According to r2SCAN+rVV10, Ag6TcCl12 in R-3 has an exfoliation energy without relaxing the layer of 23.7 meV/Å², a layer spacing in the crystal of 3.91 Å and a shortest contact between layers of 3.03 Å.
According to r2SCAN with HSE06 band edges, oxygen-site carbon in B3 zinc monoxide has an emission width at 300 K (hole capture at charge 0) of 0.41 eV.
According to r2SCAN with HSE06 band edges, the fluorine vacancy in CaZr2F10 in C2/c (4e (0, 0.32, 0.25)) has an emission width at 300 K (hole capture at charge 0) of 0.79 eV.
According to r2SCAN with HSE06 band edges, the oxygen self-interstitial in orthorhombic bismuth orthotantalate (at the chemical potential limit most favorable to the defect) has a formation energy with Fermi level in mid gap of 2.34 eV.
At the r2SCAN+rVV10 level, the (010) surface of γ-SeO2 in Pmc21 (ending in O over SeO (out of SeO3), 2 O (out of SeO3), Se, O, Se, 2 O and SeO) shows a filled surface states above valence top of 0.68 eV, an empty surface states below conduction bottom of 0.20 eV and a tensile surface stress averaged over directions of -0.3 N/m.
According to r2SCAN meta-GGA, the BaGaN (11-2) surface in C2/m (Ga-terminated, with Ba2N2 beneath) has a tensile surface stress averaged over directions of 0.3 N/m.
According to r2SCAN with HSE06 band edges, silver-site strontium in TbErAg2Se4 in Cmm2 (at the chemical potential limit most favorable to the defect) has a formation energy with Fermi level in mid gap of 2.03 eV.
According to r2SCAN with HSE06 band edges, N on O's site in La2YRhO6 in P21/c (site 4e at 0.37 0.21 0.06) has a transition level above valence band (0/-1) of 1.58 eV and a transition level below conduction band (0/-1) of 2.05 eV.
At the r2SCAN+rVV10 level, the BiSb3Te6 (0001) surface in R3m (Te-terminated, with Sb, Te and Bi beneath and, on the other side, Te-terminated, with Sb, Te, Sb, Te, Te and Bi beneath) shows a mean surface energy of 0.17 J/m², a cleavage energy of 20.8 meV/Å² and a mean tensile surface stress averaged over directions of 0.2 N/m.
According to RPA+ on r2SCAN's orbitals, nickel diffusing interstitially in magnesium monoxide (MgO) (charge state 0) (remark: this method missed its lab check) has a migration barrier (in all three dimensions) of 0.51 eV.
According to r2SCAN meta-GGA, the (100) surface of Ba4Hf3O10 in I4/mmm (ending in Ba4Hf3O10 over Ba4Hf3O10, from the bulk band edges) has an ionization potential of 4.71 eV.
At the r2SCAN with HSE06 band edges level, the silicon vacancy in SrSnSi3O9 in P-6c2 (at the chemical potential limit most favorable to the defect) shows a formation energy with Fermi level at valence band top (charge -4) of 21.38 eV.
At the HSE06 hybrid DFT level, calcium-site lithium in Ca2MgAs2 in Cmc21 (4a site at (0, 0.03, 0)) shows a transition level above valence band (0/-1) of 0.04 eV and a transition level below conduction band (0/-1) of 1.86 eV.
At the HSE06 hybrid DFT level, carbon-site boron complexed with fluorine at an interstitial site in 4H-carborundum in P63mc (remark: B_C–F_i(+4) may not be converged) shows a transition level above valence band (+4/+2) of 0.30 eV and a transition level below conduction band (+4/+2) of 2.84 eV.
At the r2SCAN meta-GGA level, the WSiO5 (110) surface in C2/c (Si-terminated, with 2 O beneath) shows a filled surface states above valence top of 0.19 eV and a tensile surface stress averaged over directions of -3.1 N/m.
According to r2SCAN meta-GGA, the PrFeGe3 (110) surface in I4mm (terminated by half a layer of Ge, with PrFeGe beneath) has a tensile surface stress averaged over directions of 0.4 N/m.
At the r2SCAN meta-GGA level, the Heusler Cu2TiIn (111) surface (terminated by half a layer of In, with Cu beneath) shows an outer atoms move out from slab middle (In) of -0.18 Å.
At the r2SCAN with HSE06 band edges level, the sulfur self-interstitial in NaErS2 in R-3m (at the chemical potential limit most favorable to the defect) shows a formation energy with Fermi level at valence band top (charge +2) of 0.92 eV, a formation energy with Fermi level at valence band top (charge +1) of 1.22 eV, a formation energy with Fermi level at valence band top (charge 0) of 1.77 eV and a formation energy with Fermi level at valence band top (charge -2) of 7.92 eV.
According to HSE06 hybrid DFT, the (011) surface of CuMg2(PO4)2 in P-1 (ending in Mg over O, from the bulk band edges) has an electron affinity of 3.82 eV.
At the r2SCAN meta-GGA level, the beta-Na2ThF6 (10-11) surface (terminated by half a layer of F, with F and NaF beneath, from the bulk band edges) shows an ionization potential of 9.82 eV.
According to HSE06 hybrid DFT, interstitial H in Cu2WO4 in P-1 has a transition level above valence band (+1/0) of 1.20 eV, a transition level below conduction band (+1/0) of 1.14 eV, a transition level above valence band (0/-1) of 2.02 eV and a transition level below conduction band (0/-1) of 0.32 eV.
At the r2SCAN+rVV10 with HSE06 band edges level, N on S's site in Cd4Se3S in Pmn21 (in the growth that favours it most) (remark: further charges may be stable) shows a formation energy with Fermi level at valence band top (charge 0) of 3.27 eV and a formation energy with Fermi level at valence band top (charge -1) of 3.72 eV.
According to r2SCAN meta-GGA, a single Co ↔ Pb site swap in Zr5CoPb3 in P63/mcm (charge: 0) has an energy to exchange two nearby atoms of 1.91 eV.
At the r2SCAN meta-GGA level, the Nb5N6 (10-10) surface in P63/mcm (Nb2N2-terminated, with Nb2N2 beneath) shows a work function of 3.50 eV.